## LiMoO3 (R3c, No. 161), double counting: following, kelvin: 600
PBEsol+DMFT at 600 K results
magnetic-ion share of the DMFT DOS at the gap edge where that share is smaller (0 if gapless or if a wide band sets the gap): 0.0 %

## LaPdO3 (R-3c, No. 167), double counting: following, kelvin: 600
PBEsol+DMFT at 600 K results
magnetic-ion share of the DMFT DOS at the gap edge where that share is smaller (0 if gapless or if a wide band sets the gap): 0.0 %

## ThCo5 (P6/mmm), double counting: fixed, kelvin: 600
PBEsol+DMFT at 600 K with a fixed double counting results
magnetic-ion share of the DMFT DOS at the gap edge where that share is smaller (0 if gapless or if a wide band sets the gap): 0.0 %

## BaThTi2O6 (Pmc21, No. 26), double counting: following, kelvin: 600
PBEsol+DMFT at 600 K results
magnetic-ion share of the DMFT DOS at the gap edge where that share is smaller (0 if gapless or if a wide band sets the gap): 0.0 %

## V4SeS8I4 (P4/nmm, No. 129), double counting: following, kelvin: 600
PBEsol+DMFT at 600 K results
magnetic-ion share of the DMFT DOS at the gap edge where that share is smaller (0 if gapless or if a wide band sets the gap): 0.0 %

## CaYRh4Ge4 (P4/mmm, No. 123)
PBEsol+DMFT at 600 K with a fixed double counting results
magnetic-ion share of the DMFT DOS at the gap edge where that share is smaller (0 if gapless or if a wide band sets the gap): 0.0 %

## V3SbH4 (P4/mmm), double counting: fixed, kelvin: 600
PBEsol+DMFT at 600 K with a fixed double counting results
magnetic-ion share of the DMFT DOS at the gap edge where that share is smaller (0 if gapless or if a wide band sets the gap): 0.0 %

## Mn3TeO6 (R-3, No. 148)
PBEsol+DMFT at 600 K results
magnetic-ion share of the DMFT DOS at the gap edge where that share is smaller (0 if gapless or if a wide band sets the gap): 0.0 %
DMFT average long-lived local moment per Mn atom: 4.9 μB

## Rb2MnO3 (C2/c, No. 15), double counting: following, kelvin: 600
PBEsol+DMFT at 600 K results
magnetic-ion share of the DMFT DOS at the gap edge where that share is smaller (0 if gapless or if a wide band sets the gap): 61 %

## Cs2NiAuO4 (P-1, No. 2), double counting: following, kelvin: 600
PBEsol+DMFT at 600 K results
magnetic-ion share of the DMFT DOS at the gap edge where that share is smaller (0 if gapless or if a wide band sets the gap): 34 %

## Mn4Co3Al (Im-3m, No. 229), double counting: fixed, kelvin: 600
PBEsol+DMFT at 600 K with a fixed double counting results
magnetic-ion share of the DMFT DOS at the gap edge where that share is smaller (0 if gapless or if a wide band sets the gap): 0.0 %

## Mg5CoO6 (C2/m, No. 12), double counting: following, kelvin: 600
PBEsol+DMFT at 600 K results
magnetic-ion share of the DMFT DOS at the gap edge where that share is smaller (0 if gapless or if a wide band sets the gap): 74 %
DMFT average long-lived local moment per Co atom: 2.9 μB